First-principles data

SnZr2Sr2BaO9 in Cmmm, orthorhombic by MACE-MPA-0 (machine-learned potential) (remark: doubtful: the cell and its end members may not have kept one structure) => energy of mixing from Ba3Zr2SnO9 and Sr3Zr2SnO9 in the Cmmm structure 2.373 meV/atom
SnZr2SrBa2O9 in Cmmm, orthorhombic by PW91 (remark: doubtful: it includes the strain energy of another functional's geometry) => energy of mixing from Ba3Zr2SnO9 and Sr3Zr2SnO9 in the Cmmm structure 0.158 meV/atom